We ran r2SCAN+rVV10 on Pb₂MoTe₂F₂₆ (#2) and found that its calculated E_gap is 3.46 eV.